DFT results

U2PuN3 [No. 71] by DFT-r2SCAN -> net magnetic moment μ 0.00 μB/atom
SrMgIn [No. 62] by DFT-r2SCAN -> average Sr Bader charge 1.30 e, average Mg Bader charge 1.14 e, average In Bader charge -2.44 e
Ca2Ni2Au [Immm] by DFT-r2SCAN -> reflectance at 450 nm 52 %, reflectance at 550 nm 52 %, reflectance at 633 nm 50 %, reflectance at 650 nm 50 %
Ca2TaWO6 [P21/c] by r²SCAN+U -> net magnetic moment μ 0.00 μB/atom
Ta3Mn4Al [No. 123] by DFT-r2SCAN -> ⟨V_Bader⟩(Ta) 15.3 Å^3, ⟨V_Bader⟩(Mn) 14.4 Å^3, ⟨V_Bader⟩(Al) 13.1 Å^3
Tl2IrI2Br4 [No. 12] by DFT-HSE06 -> computed E_gap 0.78 eV
TiTa5C6 [C2/m] by DFT-r2SCAN -> spectral position of the reflectivity minimum 440 nm, reflectivity at the dip 30 %
MgGeSe2 [No. 164] by DFT-r2SCAN -> B0 64 GPa
Cs2RbK3Br6 [No. 12] by r²SCAN + spin-orbit coupling -> spin splitting of the valence band 0.00 meV, spin-splitting parameter α of the valence band 0.00 eV Å, spin splitting of the conduction band 0.00 meV, linear spin-splitting coefficient of the conduction band 0.00 eV Å
Hf4PdCu [No. 123] by DFT-r2SCAN -> shortest Hf–Cu distance 2.84 Å, shortest Hf–Pd distance 2.88 Å
FeC2O4·2H2O [C2/c] by r²SCAN+U+rVV10 shifted to the HSE06 gap -> static index of refraction (electronic only) 1.64, electronic contribution to the dielectric constant 2.70, optical constant n at 589 nm 1.67, Δn(λ → ∞) 0.281, Δn at 589 nm 0.302, Abbe number (νd) 39
TiNb2Al2 [P4/mbm] by DFT-r2SCAN -> electron occupation of the 3d subshell per titanium atom 2.7, occupied Ti 3d band centre relative to EF -0.99 eV, electron occupation of the 4d subshell per niobium atom 4.5, occupied Nb 4d band centre relative to EF -1.54 eV, electron occupation of the 3p subshell per aluminum atom 2.2, occupied Al 3p band centre relative to EF -2.31 eV